Calculated properties

TiTa2W5 in I4/mmm, Mn_Ti, 1 out of 4 by r²SCAN -> a 6.367 angstrom, length of lattice vector c 6.376 angstrom, average distance from the impurity site to the 8 nearest atoms 2.707 angstrom, relative variation of the volume per atom -0.912 %
PtAu in P4/nmm, (100) surface, 11.2 Å thick film by PBEsol -> nearest-neighbor distance averaged over all atoms 2.708 angstrom, separation of the film's two opposite outermost atomic planes 9.849 angstrom, separation of the closest pair of atoms 2.612 angstrom